First-principles data

non-crystalline Ge$_{22}$Sb$_{39}$Se$_{39}$; r2SCAN+rVV10 (remark: a learned potential made the glass; this method failed its lab check; its conductivities tend to be low); κ$_{AF}$ at 300 K: 0.154 W m⁻¹ K⁻¹; thermal diffusivity α at 300 K: 0.115 mm²/s